According to PET-OMat-S (machine-learned potential), Ta5W3 (Im-3m) has a Hill-averaged shear modulus G_H of 49.92 GPa, a VRH Young's modulus of 139.2 GPa, an elastic constant C11 of 297.8 GPa, an elastic constant C12 of 180.7 GPa and an elastic constant C44 of 44.86 GPa.
At the PET-OMat-S+D3(BJ) (machine-learned potential) level, WMoS2Se2 (P-6m2) (-3% biaxial strain in the (0001) plane) shows a total energy per atom referenced to zero strain of 27.24 meV per atom and a mean in-plane stress σ_∥ (positive = tensile) of -8.233 GPa.